Calculated properties

spinel ZnCr2S4 (space group Fd-3m) was studied in DFT (r2SCAN), where its high-frequency edge of the phonon DOS equals 399 cm⁻¹, its mean phonon frequency equals 250 cm⁻¹, its T_D derived from the average phonon frequency equals 480 K, its width of the widest forbidden frequency range between phonon bands equals 0 cm⁻¹, its ZPE equals 46.6 meV/atom and its constant-volume specific heat capacity at 298 K equals 0.514 J/(g K).

Holes in LT-TiPtGe was studied in r2SCAN + spin-orbit coupling (remark: The undoped crystal's own electrons and holes change the coefficient by 10 μV/K or more up to 10¹⁹ per cm³ at 900 K, and the second set's often at heavier doping and lower temperature too. Those values hang on the gap, and on giving electrons and holes the same relaxation time), where its maximum S²σ/τ at 300 K equals 10 ×10¹⁰ W/(m K² s), its maximum S²σ/τ at 600 K equals 29 ×10¹⁰ W/(m K² s) and its maximum S²σ/τ at 900 K equals 54 ×10¹⁰ W/(m K² s).

Ga5P3Se2S (space group Pmm2, No. 25) was studied in DFT (r2SCAN), where its refractive index for polarisation parallel to the a-axis equals 2.825, its refractive index for light polarized along the b axis equals 2.785 and its refractive index for light polarized along the c axis equals 2.792.

RbIn3Cr2O8(OH)6 (space group R-3m) was studied in DFT (r2SCAN), where its frequency ω of the strongest infrared-active mode equals 892 cm⁻¹, its intensity of the strongest infrared line equals 3829 km/mol, its total integrated IR intensity equals 15765 km/mol and its ω_LO,max equals 3637 cm⁻¹.

Cr2HfS4 (space group C2/m, No. 12) was studied in DFT (r2SCAN), where its F_vib(50 K) equals 39 meV/atom, its F_vib(100 K) equals 37 meV/atom, its F_vib(200 K) equals 22 meV/atom, its F_vib(298 K) equals -2 meV/atom, its F_vib(600 K) equals -119 meV/atom and its F_vib(1000 K) equals -332 meV/atom.

Within DFT (r2SCAN), BaMg2Ga2N4 (space group Cm) (at 300 K) is found to have a κ_L ∥ a (within one 100 nm grain) of 3.4 W m-1 K-1, a lattice thermal conductivity along the b axis within a single 100 nm grain of 7.2 W m-1 K-1 and a grain-interior phonon thermal conductivity parallel to c at 100 nm grain size of 3.2 W m-1 K-1.

Within DFT (r2SCAN), α-NaFeO2-type SrHfN2 is found to have a frequency ω of the strongest infrared-active mode of 178 cm⁻¹, an intensity of the strongest infrared line of 4790 km/mol, a total integrated IR intensity of 8050 km/mol and an ω_LO,max of 569 cm⁻¹.

Within DFT (r2SCAN), Y2VRu3 (space group P6_3/mmc, No. 194) is found to have a free-carrier plasma frequency of 2.7 eV, a v_F,rms of 0.29 ×10⁶ m/s, a logarithmic average phonon frequency ω_log of 13 meV, a root-mean-square phonon energy ħω_2 weighted by electron–phonon coupling of 15 meV, a product λ⟨ω²⟩ of electron-phonon coupling strength and mean-square phonon energy of 190 meV² and a λ-weighted median phonon energy of 13 meV.

Ti(AsO4)F (space group C2/c, No. 15) (at T = 600 K) was studied in DFT (r2SCAN), where its third- to second-order force ratio F_3/F_2 in percent at classical thermal displacements equals 22, its percent of heat-carrying phonon scattering due to four-phonon processes equals 21 and its tunnelling contribution as a percentage of thermal conductivity equals 29.

Within DFT (r2SCAN), Mg2Sn3O8 (space group P63mc) is found to have a one-dimensional rms displacement of Mg atoms at 0 K of 0.051 Å, a one-dimensional rms displacement of Sn atoms at 0 K of 0.031 Å and a one-dimensional rms displacement of O atoms at 0 K of 0.053 Å.

Electrons in ordered CdTe0.5S0.5 (space group I-42d, No. 122) was studied in r2SCAN + spin-orbit coupling, where its maximum S²σ/τ at 300 K equals 1.3 ×10¹⁰ W/(m K² s), its maximum S²σ/τ at 600 K equals 3.7 ×10¹⁰ W/(m K² s) and its maximum S²σ/τ at 900 K equals 6.6 ×10¹⁰ W/(m K² s).

Electrons in CaC2-III was studied in HSE06 + spin-orbit coupling, where its Seebeck coefficient S at T = 600 K and doping concentration 1e+18 cm⁻³ equals -575 μV K⁻¹, its Seebeck coefficient S at T = 600 K and doping concentration 1e+19 cm⁻³ equals -378 μV K⁻¹, its Seebeck coefficient S at T = 600 K and doping concentration 1e+20 cm⁻³ equals -190 μV K⁻¹ and its Seebeck coefficient S at T = 600 K and doping concentration 1e+21 cm⁻³ equals -58 μV K⁻¹.

Within DFT (r2SCAN), HfNi5 (space group F-43m, No. 216) (remark: without LO-TO splitting) is found to have an ω_max(Γ) of 410 cm⁻¹.

Within hybrid DFT (HSE06), In2CrVO6 (space group R3, No. 146) is found to have an electronic dielectric constant of 4.71, a refractive index n of 2.17, a Δn of 0.069, a below-gap reflectance of 0.136 and a high-frequency polarizability α_∞ of 14.8 Å³ per formula unit.

CuGeSiP3 (space group Cm, No. 8) (at T = 600 K) was studied in DFT (r2SCAN), where its wavenumber below which vibrational modes carry 50% of the heat current equals 56 cm⁻¹ and its wavenumber below which vibrational modes carry 90% of the heat current equals 131 cm⁻¹.

RhPd4Zn5 (space group P4/mmm) was studied in DFT (r2SCAN), where its T_c (μ* = 0.10) equals 0.00 K and its T_c (μ* = 0.16) equals 0.00 K.